crystal; system; method; remark; result
gas-phase conversion of WO(NH2)2F2 to WO(NH2)3F via protonolysis by NH3 with release of HF; -; ωB97X-D3(BJ); -; "ΔS_rxn at 298 K and 1 bar -16.4 J/(mol K); zero-point energy correction to the reaction enthalpy -5.2 kJ mol⁻¹"
the reaction Ru(Me-amd)2* → Ru(CH3NC(CH3)NCH2)(Me-amd)* + H* on Ru(10-15); Me-amd: N,N'-dimethylacetamidinate; harmonic transition-state theory on RPBE//rev-vdW-DF2; the barrier may be far too high, as the path may not begin at the reactant's lowest pose; "log10 k_fwd (s⁻¹) at 200 °C 4.4; log10 k_fwd (s⁻¹) at 300 °C 5.8; log10 k_fwd (s⁻¹) at 400 °C 6.9; common logarithm of the rate constant of the back reaction in s⁻¹ per site, at 300 °C and unit coverages 2.5"
low quartz (SiO2); carbon atom occupying a silicon lattice site next to a magnesium atom occupying a silicon lattice site, lowest-energy configuration for each charge state; DD-r2SCAN; not checked against measurements; "relaxation volume in charge state -2 with the Fermi level at the valence band maximum -6.9 Å³; relaxation volume ΔV_rel of the -2 charge state, Fermi energy at the conduction band edge -48.2 Å³; rate of change of the formation energy with equibiaxial tensile strain in (001), charge -2, Fermi level at the top of the valence band 10 meV/%; strain sensitivity of the defect formation energy under [100] uniaxial tensile stress, signed minimum over orientations (q = -2, Fermi level at VBM) -35 meV/%; max ∂E_form/∂ε for [100] uniaxial stress, tension positive, maximum taken over orientations, charge state q = -2, εF = VBM 54 meV/%"
rutile-phase GeO2 (space group P42/mnm) with 2.08% of the Ge atoms replaced by W (7.5×10²⁰ cm⁻³); neutral dopant superlattice, lattice fixed at the undoped r2SCAN value, D2h site, without SOC; LAK on r2SCAN geometries; "not checked against measurements; another form is close in energy, and other methods may prefer it"; "calculated mean position of the lowest majority-spin W d level in the band gap above the VBM 1.69 eV; calculated bottom of the lowest majority-spin W d level in the gap (above the valence band edge) 1.69 eV; calculated top of the lowest majority-spin W d-derived in-gap level above the valence band maximum 1.70 eV; occupancy of the lowest-lying majority-spin W d gap state 100 %; share on W of the lowest majority-spin W d level in the gap 78 %"
the gas-phase dissociation PH(NEtMe)2⁺ → P(NEtMe)2 + H⁺; -; ωB97M-V//ωB97X-D3(BJ); not checked against measurements; ΔE_diss(0 K) 9.45 eV
H-saturated Ge(100)-(2×1) dimer surface, one H per dimer atom; reaction Ge-H* + InMe3 → Ge-Me* + InHMe2 (ligand's swap with surface hydrogen), surface cell area 1.28 nm²; transition-state theory on r2SCAN+rVV10; not checked against measurements; "log10(k/s⁻¹) from the adsorbed state at 300 °C 1.8; log10(k/s⁻¹) from the adsorbed state at 400 °C 3.4"
hydroxylated α-Al2O3 (0001) with a bridging OH density of 15.3 nm⁻²; "reaction O-Ta(NMe2)4* + H2O → O-Ta(NMe2)3(OH)* + HNMe2 (co-reactant's ligand exchange; following O-H* + Ta(NMe2)5 → O-Ta(NMe2)4* + HNMe2; the grafted Ta is bonded to one O of the surface), 1.37 nm² surface cell"; r2SCAN+rVV10; -; "E_HOMO (slab, vs. vacuum, after reaction, any gas product removed) -4.87 eV; energy of the slab's lowest unoccupied state relative to the vacuum level after reaction and removal of any gas-phase product -1.32 eV; outward dipole moment change Δμ per cell after the reaction step, relative to the surface before it, excluding any gas-phase product -0.12 e Å"
B1 MgO; nitrogen atom occupying an oxygen lattice site, spin magnetic moments of 1 and 2 μB in charge states +2 and +1, respectively; HISS; "one charge is never the lowest (negative U); a lower electronic state was found; one vibration describes it poorly; from an extrapolated curve; such values missed their lab check"; SHR in charge state +2, from the geometry of charge state +1 22